According to r2SCAN+rVV10+SOC, rhombohedral LiYF2I2 in R3m (remark: doubtful: it includes the strain energy of another functional's geometry) has an energy of formation of -2.7 eV/atom.
According to DFT (PBEsol), tetragonal Al4P3As in P-4m2 has an energy of formation of -0.5 eV/atom.
According to PBE+U, hexagonal CsEuI3 in P63/mmc has an energy of formation of -1.9 eV/atom.
At the LAK level, orthorhombic MoW2O9 in Cmmm (remark: doubtful: it includes the strain energy of another functional's geometry) shows an energy of formation of -2.2 eV/atom.
According to DFT-LDA, orthorhombic Ag6AlSn in Pmm2 has an energy of formation of -0.1 eV/atom.
At the DFT (PBE) level, trigonal Rb4HfPtBr12 in P-3m1 shows an energy of formation of -1.5 eV/atom.
At the DFT (PBE) level, tetragonal ZrTiCoSi2 in I-4m2 shows an energy of formation of -0.6 eV/atom.
According to SevenNet-l3i5 (machine-learned potential), hexagonal SnTiO2 in P-6 has an energy of formation of -1.8 eV/atom.
At the RPBE level, cubic Mg3GaP in Pm-3m shows an energy of formation of 0.0 eV/atom.
At the SCAN level, tetragonal Ca2TiSnO6 in P4/mmm (remark: doubtful: it includes the strain energy of another functional's geometry) shows an energy of formation of -2.9 eV/atom.
According to PET-OMat-S (machine-learned potential), GeSb2S4 in R3m (remark: doubtful: it includes the strain energy of another functional's geometry) has an energy of formation of -0.2 eV/atom.
According to WC, Zr3CN2 in I4/mmm (remark: doubtful: it includes the strain energy of another functional's geometry) has an energy of formation of -1.7 eV/atom.
At the PBE+U level, orthorhombic LiCoSnO4 in Imma shows an energy of formation of -1.9 eV/atom.
At the r2SCAN meta-GGA level, rhombohedral HfSn3S8 in R-3m (remark: doubtful: it includes the strain energy of another functional's geometry) shows an energy of formation of -0.8 eV/atom.
At the PET-OMat-S (machine-learned potential) level, rhombohedral Zr2S3Se in R3m (remark: doubtful: it includes the strain energy of another functional's geometry) shows an energy of formation of -1.3 eV/atom.
According to TPSS, tetragonal GaHf2NbO8 in I-4 (remark: doubtful: it includes the strain energy of another functional's geometry) has an energy of formation of -2.9 eV/atom.
At the DFT (PBE) level, a sheet of ReMoO6 shows an energy of formation of -1.7 eV/atom.
According to DFT (PBE), rhombohedral Li2MgSnGe2 in R3m has an energy of formation of -0.2 eV/atom.
At the MS2 level, tetragonal Ge4Si in I-4m2 shows an energy of formation of 0.0 eV/atom.
According to TPSS, cubic rubidium tin bromide (RbSnBr3) in Pm-3m has an energy of formation of -1.3 eV/atom.
At the DFT-LDA level, orthorhombic VTa2NbSe8 in Pmmm (remark: doubtful: it includes the strain energy of another functional's geometry) shows an energy of formation of -0.6 eV/atom.
At the SevenNet-0 (machine-learned potential) level, orthorhombic Sr2Ca2As2O in Imm2 shows an energy of formation of -1.7 eV/atom.
According to DFT (PBE), HfTi2CN2 in P3m1 (remark: doubtful: it includes the strain energy of another functional's geometry) has an energy of formation of -1.4 eV/atom.
According to DFT (PBE), tetragonal CrFe3 in P4/mmm (remark: doubtful) has an energy of formation of 0.1 eV/atom.